Calculated properties

non-crystalline In-Ga oxide of metal composition In:Ga = 1:5, O atom (bonded to 1 In and 2 Ga; 3.21 Å from the defect) at an O vacancy (charge +2; the missing O was bonded to 1 In and 2 Ga; nearest metals Ga at 1.7 Å, Ga at 2.3 Å, In at 2.5 Å, Ga at 3.0 Å and Ga at 3.2 Å); LAK on r2SCAN geometries (remark: such values missed their lab check; a learned potential made the glass; the sign means little, as η is near 1); ¹⁷O NMR quadrupolar coupling parameter C_Q -4.49 MHz
Si(111), with one CH3 on each top Si atom, Cl atom (in ClF, which has no bond to the surface; bonded to F) of reacted ClF3 (split into ClF (with no bond to the surface), CH3F (with CH3 from the slab, with no bond to the surface) and F (on Si)), coverage 0.87 per nm²; r2SCAN on r2SCAN+rVV10 geometries (remark: other products may be lower); ground-state QTAIM charge of Cl 0.38 e
bare C54-TiSi2(001), C atom (bonded to 3 H and N; one of 6 alike) of intact adsorbed ZrCp(NMe2)3, coverage 0.64 per nm²; PBEsol ΔSCF on r2SCAN+rVV10 geometries (remark: its lab check passed, but had no case like this; the thin slab distorts; the surface is metastable, as it has a lower form; at best metastable, as a reacted form is lower); C 1s binding energy (referenced to the Fermi level, calibrated to one measured line) 285.81 eV
Al on Ga's site near the interface of amorphous SiO2 on β-Ga2O3(-201), 2.5 Å into the β-Ga2O3 from interface 1; HISS (remark: one site in one model; includes a wider rearrangement of the stack; involves a charge at which the stack's own anions bond to each other; the same calculation in HSE06 missed its lab check); E(+2/0) − EV(β-Ga2O3) 1.82 eV
monoclinic ZrO2 (P21/c), yttrium–hydrogen defect pair (Y_{Zr}–H_{i}), charge +1, spin 1/2, about C1 symmetry, nucleus: Zr with 7 O at 2.08 to 2.19 Å, 2.08 Å from the atom with the most spin; r2SCAN on HSE06 geometries (remark: a lower, rearranged state exists); CQ(⁹¹Zr) -32.6 MHz; Voronoi spin population of the atom -0.019 electrons
loss of a C atom from CHCC* to the Al-terminated NiAl(100) surface, leaving CHC* + C*; harmonic transition-state theory on r2SCAN+rVV10//rev-vdW-DF2 (remark: the same calculation in rev-vdW-DF2 missed its lab check on barriers; a much lower path may exist); 200 °C forward rate constant, log10(k/s⁻¹) -9.3; 300 °C forward rate constant, log10(k/s⁻¹) -5.4; 400 °C forward rate constant, log10(k/s⁻¹) -2.6; log10 of the backward rate constant in site⁻¹ s⁻¹ at 300 °C and unit coverages -7.4
gas-phase silylation Sc(Me-amd)Cp2 + SiH4 → Sc(SiH3)Cp2 + HMe-amd, HMe-amd: N,N'-dimethylacetamidine, Me-amd: N,N'-dimethylacetamidinate; ωB97X-D3(BJ); length of the first reactant's scandium–nitrogen bond undergoing reaction 2.18 Å; Mayer bond order of the reacting Sc-N bond in the first reactant 1.16; Hirshfeld charge q_Sc in reactant 1 0.42 e; length of the reacting H–Si bond in the second reactant 1.48 Å; MBO of the reacting H–Si bond in reactant 2 0.96
OH/H-terminated Ge(100)-(2×1), one of each per dimer, with all OH groups on the same side of the dimer row, reaction O-H* + MgCp2 → O-Mg(C5H5)* + CpH (first ligand exchange), 1.28 nm² surface cell; r2SCAN+rVV10; zero-point vibrational energy (ZPVE) correction to the barrier height, measured from the adsorbed state -0.10 eV; difference in zero-point energy between the transition state and the separated reactants -0.10 eV; ZPE(adsorbed state before reaction) − ZPE(separated reactants) 0.00 eV; difference in zero-point energy between the separated products and the separated reactants (products minus reactants) -0.01 eV
initially bare cubic TaN(100), then modified (added F: 2.6 per nm²), recoil ejection of F from the surface, primary knock-on atom F in the topmost position, 1 F–Ta bond to the slab, directed along the normal toward vacuum, 0.77 nm² cell, 0 K; r2SCAN+rVV10 on r2SCAN geometries (remark: not checked against measurements); unrelaxed removal energy of neutral F (all atoms fixed) 6.20 eV
beta-ZrF4 (100), ligand transfer F* + Al(CH3)2(OCH3) → OCH3* + AlF(CH3)2, which hands OCH3 to a top Zr atom (originally bonded to 6 F), 1.54 nm² surface cell; RPBE//r2SCAN+rVV10 (remark: not checked against measurements); adsorption energy before reaction (negative if bound) -1.05 eV; overall reaction energy, separated reactants to separated products -0.50 eV; energy of the adsorbed product state with respect to the separated reactants -0.82 eV; product desorption energy 0.32 eV
corundum (Al2O3), carbon–lanthanum defect pair (C_{O}–La_{Al}), charge -1, spin 1/2, about C1 symmetry, nucleus: Al with 5 O at 1.84 to 2.07 Å and 1 C at 1.91 Å, 1.91 Å from the atom with the most spin; HSE06 (remark: the isotropic part lacks core polarization); smallest-magnitude principal value of the ²⁷Al hyperfine tensor -34.9 MHz; principal ²⁷Al hyperfine coupling of second-largest magnitude -42.2 MHz; largest-magnitude principal value of the ²⁷Al hyperfine tensor -42.3 MHz
Al1 N1, gallium–germanium defect pair (Ga_{Al}–Ge_{Al}), charge 0, spin 1/2, about Cs symmetry, nucleus: Ga with 4 N at 1.93 to 1.98 Å, part of the defect, 3.21 Å from the atom with the most spin; HSE06 (remark: this charge is never the stable one; rough, as it's sensitive to the k-mesh; the isotropic part lacks core polarization); ⁶⁹Ga isotropic hyperfine coupling 0.21 MHz; b(⁶⁹Ga) (axial hf term, A∥ = a + 2b) 0.25 MHz
Sn-doped α-Ga2O3 (R-3c) with 6.25% of the Ga sites substituted (2.6×10²¹ cm⁻³), periodic dopants in the neutral charge state, lattice vectors of the r2SCAN-relaxed undoped host, spin-orbit effects omitted; LAK on r2SCAN geometries (remark: not checked against measurements); band velocity at the Fermi surface normalized to the undoped band's (corrected for the dopant array's band folding) 0.97; Fermi-surface spectral weight of the unfolded band 84 %; Sn character of the band at the Fermi surface 16 %; band weight on replaced host atom (undoped, at FS) 3.3 %
bare Co(0001), ordered monolayer of the amine C10H6F17N (R-NH2 → RNH2*, R = 1H,1H,2H,2H-perfluorodecyl), 2.72 molecules per nm², 1 per cell; r2SCAN+rVV10 on rev-vdW-DF2 geometries (remark: this kind of calculation missed its lab check; such changes were mostly too negative); work function shift ΔΦ on coating -1.17 eV
non-crystalline In–Ga–Zn oxide with [In]:[Ga]:[Zn] = 1:1:2, Zn atom (bonded to 4 O; 3.21 Å from the defect) at an O vacancy holding one H (charge -1; as H on metal; the missing O was bonded to 1 In, 1 Ga and 1 Zn; nearest metals Ga at 1.7 Å, In at 2.2 Å, Zn at 2.4 Å, Zn at 3.1 Å and Zn at 3.2 Å); r2SCAN (remark: such values missed their lab check; a learned potential made the glass; it may ionize in a larger cell; metals trap two of the electrons, and in HSE06 such forms are almost never as stable as charge +1); ⁶⁷Zn quadrupolar coupling constant C_Q -19.3 MHz; quadrupolar asymmetry parameter ηQ 0.43
Hf1 O4 Si1 (I41/amd), cobalt atom occupying a hafnium lattice site (Co_{Hf}), charge -2, spin 3/2, about Cs symmetry, nucleus: O with 1 Si at 1.60 Å and 1 Hf at 2.04 Å, 2.39 Å from the atom with the most spin; r2SCAN on HSE06 geometries (remark: in a test radical the isotropic part was over 25% off the all-electron value); isotropic ¹⁷O hyperfine constant A_iso -7.96 MHz; A_dip(¹⁷O) (A∥ = A_iso + 2A_dip) -2.20 MHz